DFT results

α-cristobalite SiO₂(101) terminated by 4.9 non-geminal single silanol groups per nm², reaction O-SiHCl2* + H2O + H2O → O-SiHCl(OH)* + HCl + H2O (co-reactant's ligand exchange; following O-H* + SiHCl3 → O-SiHCl2* + HCl; the grafted Si is bonded to one O of the surface), 1.63 nm² cell
functional: r2SCAN+rVV10
lower bound on the imaginary frequency of the transition state: 75 cm^-1